Simulation summary

Calculations on (cyclopentadienyl)tris(dimethylamido)hafnium adsorbed on a full inhibitor layer of CF3COOH (bound by CF3COOH + NH2* → C2O2F3* + NH3; 3.4 per nm²) on amorphous Si3N4 with 4.3×10¹⁴ cm⁻² NH2 and 4.3×10¹⁴ cm⁻² NH (lateral cell area: 1.16 nm²) with HSE06-D3(BJ)//r²SCAN+rVV10 (remark: not checked against measurements; one patch of a glass that a learned potential made; the slab has a lower form) yield an energy of molecular adsorption, with negative values meaning bound of -0.59 eV.

Calculations on tricarbonyl(trimethylenemethane)ruthenium adsorbed on a full inhibitor layer of bis(dimethylamino)dimethylsilane (bound by SiMe2(NMe2)2 + H* → SiC4H12N* + C2H7N; 0.7 per nm²) on methylated a-SiO2 representing SiOCH, with surface densities of 2.8 nm⁻² for Si-CH3 and 1.4 nm⁻² for OH (lateral cell area: 1.45 nm²) with rev-vdW-DF2//r²SCAN+rVV10 (remark: not checked against measurements; one patch of a glass that a learned potential made; the slab may have a lower form) yield an energy of molecular adsorption, with negative values meaning bound of -0.53 eV.

Calculations on (cyclopentadienyl)trimethoxohafnium adsorbed on a full inhibitor layer of butanethiol (bound by BuSH → C4H9* + S* + ½ H2; 2.7 per nm²), less one molecule per cell, on bare W(110) (1.48 nm² cell) with r²SCAN+rVV10 (remark: not checked against measurements) yield an energy of molecular adsorption, with negative values meaning bound of -1.05 eV.

Calculations on acetone adsorbed on clean Cu(111) (lateral cell area: 0.88 nm²) with RPBE//r²SCAN+rVV10 (remark: not checked against measurements) yield an energy of molecular adsorption, with negative values meaning bound of 0.32 eV.